optB88-vdW gives WTiSiC3 (space group P3m1) a density of states within about 0.2 eV of the Fermi level of 0.393 states/eV per atom.
LDA+SOC gives ZrV2B2 (space group #139) a density of states within about 0.2 eV of the Fermi level of 0.526 states/eV per atom.
HSE06 predicts that NbPt3 (space group #123) (constrained to the MoPt3 lattice) has a density of states within about 0.2 eV of the Fermi level of 0.597 states/eV per atom and a mean Fermi velocity of 6.901 10⁵ m/s.
PBEsol gives Hf3TiIn (space group Imm2) (+3% uniaxial strain along [100], other dimensions held) a density of states within about 0.2 eV of the Fermi level of 1.016 states/eV per atom, an energy relative to the unstrained cell of 7.961 meV/atom and a uniaxial stress, positive in tension of 4.206 GPa.
PBEsol predicts that TiNb2Si2C5 (space group #160) has a density of states within about 0.2 eV of the Fermi level of 0.400 states/eV per atom, a shear modulus (Hill average) of 62.19 GPa, a Young's modulus (Hill average) of 168.6 GPa, an elastic constant C11 of 340.8 GPa, an elastic constant C12 of 126.2 GPa and an elastic constant C13 of 126.9 GPa.
r2SCAN+rVV10 predicts that L12 TiCo3 (space group #221) ((111)-plane biaxial strain: -1.2%) (remark: doubtful) has a density of states within about 0.2 eV of the Fermi level of 0.826 states/eV per atom, a mean Fermi velocity of 2.833 10⁵ m/s, a spin polarisation near the Fermi level of -91.76 % and a largest spin moment on one atom of 1.250 μB.
PBEsol gives La2ZrScGe2 (space group Immm) (at 4 GPa) a density of states within about 0.2 eV of the Fermi level of 1.262 states/eV per atom.
MS1 predicts that HfPdCuIn (space group #216) has a density of states within about 0.2 eV of the Fermi level of 0.368 states/eV per atom and a mean Fermi velocity of 5.398 10⁵ m/s.
LDA gives LuNi2Si2 (space group #139) (+2% strain along the [100] axis, no transverse cell relaxation) a density of states within about 0.2 eV of the Fermi level of 0.594 states/eV per atom.
r2SCAN-L gives FeS (space group P4/nmm) a density of states within about 0.2 eV of the Fermi level of 0.487 states/eV per atom and a mean Fermi velocity of 3.252 10⁵ m/s.
r2SCAN-L gives NbRu2 (space group P63/mmc) (on the lattice of MoRu2) a density of states within about 0.2 eV of the Fermi level of 0.995 states/eV per atom.
r2SCAN gives ZrTiAg2Cu2In2 (space group #115) (constrained to the ZrTiPd2Cu2In2 lattice) a density of states within about 0.2 eV of the Fermi level of 0.420 states/eV per atom.
r2SCAN predicts that Co4Si (space group I4/m) (-0.5% uniaxial strain along [001]) has a density of states within about 0.2 eV of the Fermi level of 0.725 states/eV per atom, a spin polarisation near the Fermi level of -53.00 %, a largest spin moment on one atom of 1.671 μB, an energy relative to the unstrained cell of 0.163 meV/atom and a uniaxial stress, positive in tension of -0.775 GPa.
r2SCAN predicts that In3GaNAs3 (space group #156) has a density of states within about 0.2 eV of the Fermi level of 0.080 states/eV per atom.
r2SCAN predicts that Y2RhPd (space group #225) has a density of states within about 0.2 eV of the Fermi level of 0.502 states/eV per atom, a mean Fermi velocity of 6.860 10⁵ m/s, a Drude plasma energy (mean over directions) of 5.694 eV and a resistivity times mean free path, ρλ (mean over directions) of 11.01 10⁻¹⁶ Ω m².
r2SCAN predicts that ScBiS2 (space group #15) (uniaxial [010] strain of -1.6%) has a density of states within about 0.2 eV of the Fermi level of 0.118 states/eV per atom and a uniaxial stress, positive in tension of -1.169 GPa.
PBEsol gives Zr2Ti2PbGa (space group #107) a density of states within about 0.2 eV of the Fermi level of 1.143 states/eV per atom, a spin polarisation near the Fermi level of -3.09 %, a shear modulus (Hill average) of 50.11 GPa, a Young's modulus (Hill average) of 130.4 GPa, an elastic constant C11 of 134.2 GPa and an elastic constant C12 of 84.48 GPa.
PBEsol gives LaPtP (space group I41md) a density of states within about 0.2 eV of the Fermi level of 0.470 states/eV per atom, a shear modulus (Hill average) of 50.06 GPa, a Young's modulus (Hill average) of 133.2 GPa, an elastic constant C11 of 191.0 GPa, an elastic constant C12 of 84.38 GPa and an elastic constant C13 of 102.6 GPa.
OFR2 predicts that Sc3Au (space group #223) has a density of states within about 0.2 eV of the Fermi level of 1.178 states/eV per atom.
MS0 gives AuSnBi (space group F-43m) (remark: doubtful) a density of states within about 0.2 eV of the Fermi level of 0.351 states/eV per atom.
PBEsol gives Co2Si (space group #189) a density of states within about 0.2 eV of the Fermi level of 0.896 states/eV per atom, a spin polarisation near the Fermi level of -47.69 % and a largest spin moment on one atom of 1.074 μB.
HSE06 predicts that TaNi6Tl (space group P4/mmm) has a density of states within about 0.2 eV of the Fermi level of 0.117 states/eV per atom.
vdW-DF-cx predicts that Ti3WNi2 (space group #123) (constrained to the Ti3WIr2 lattice) has a density of states within about 0.2 eV of the Fermi level of 1.201 states/eV per atom.
r2SCAN predicts that W3Mo5 (space group P4/mmm) (remark: doubtful) has a density of states within about 0.2 eV of the Fermi level of 0.440 states/eV per atom.